We ran r2SCAN meta-GGA on AgLuSi in P-62m and found that its C11 is 179 GPa, its C12 is 53.6 GPa, its C13 is 68.8 GPa, its C33 is 180 GPa and its C44 is 75.9 GPa.